[DFT-r2SCAN] Pt4YSr (space group F-43m, no. 216): reflectance (450 nm) = 59 %, reflectance (550 nm) = 57 %, reflectance (633 nm) = 54 %, reflectance (650 nm) = 54 %
[DFT-r2SCAN] Pt4NbZr (space group C2/m, no. 12): reflectance (450 nm) = 52 %, reflectance (550 nm) = 49 %, reflectance (633 nm) = 46 %, reflectance (650 nm) = 46 %
[DFT-r2SCAN] GaPt3Sr2Ge4 (space group P-4m2, no. 115): reflectance (450 nm) = 49 %, reflectance (550 nm) = 60 %, reflectance (633 nm) = 57 %, reflectance (650 nm) = 57 %
[DFT-r2SCAN] In8Au2Ir3 (space group Cmmm, no. 65): reflectance (450 nm) = 48 %, reflectance (550 nm) = 50 %, reflectance (633 nm) = 54 %, reflectance (650 nm) = 55 %
[r²SCAN+rVV10] RhSrSi (space group P4/nmm, no. 129): reflectance (450 nm) = 34 %, reflectance (550 nm) = 44 %, reflectance (633 nm) = 54 %, reflectance (650 nm) = 56 %
[DFT-r2SCAN] Al4CuCoY2 (space group Amm2, no. 38): reflectance (450 nm) = 52 %, reflectance (550 nm) = 53 %, reflectance (633 nm) = 54 %, reflectance (650 nm) = 55 %
[DFT-r2SCAN] AlZn2Rh3 (space group Cmmm, no. 65): reflectance (450 nm) = 49 %, reflectance (550 nm) = 48 %, reflectance (633 nm) = 49 %, reflectance (650 nm) = 49 %
[DFT-r2SCAN] Ir2Y7S2 (space group Imm2, no. 44): reflectance (450 nm) = 35 %, reflectance (550 nm) = 40 %, reflectance (633 nm) = 43 %, reflectance (650 nm) = 44 %
[DFT-r2SCAN] Ni5Si3 (space group I4cm): reflectance (450 nm) = 44 %, reflectance (550 nm) = 52 %, reflectance (633 nm) = 55 %, reflectance (650 nm) = 56 %
[DFT-r2SCAN] Ga2ZnCa (space group Cmcm, no. 63): reflectance (450 nm) = 63 %, reflectance (550 nm) = 60 %, reflectance (633 nm) = 62 %, reflectance (650 nm) = 63 %
[DFT-r2SCAN] ScZr5P6 (space group C2/m): reflectance (450 nm) = 38 %, reflectance (550 nm) = 35 %, reflectance (633 nm) = 35 %, reflectance (650 nm) = 35 %
[DFT-r2SCAN] AlGaRh (space group I4mm, no. 107): reflectance (450 nm) = 44 %, reflectance (550 nm) = 43 %, reflectance (633 nm) = 40 %, reflectance (650 nm) = 39 %
[DFT-r2SCAN] Ru5CrNb6 (space group Cmmm, no. 65): reflectance (450 nm) = 59 %, reflectance (550 nm) = 61 %, reflectance (633 nm) = 58 %, reflectance (650 nm) = 58 %
[DFT-r2SCAN] CuPdLaGe2 (space group P4/nmm, no. 129): reflectance (450 nm) = 41 %, reflectance (550 nm) = 45 %, reflectance (633 nm) = 49 %, reflectance (650 nm) = 49 %
[DFT-r2SCAN] ThCr2Si2-type Ir2TbSi2: reflectance (450 nm) = 44 %, reflectance (550 nm) = 45 %, reflectance (633 nm) = 51 %, reflectance (650 nm) = 52 %
[DFT-r2SCAN] In4Pd5Sc (space group P4/mmm, no. 123): reflectance (450 nm) = 39 %, reflectance (550 nm) = 53 %, reflectance (633 nm) = 54 %, reflectance (650 nm) = 55 %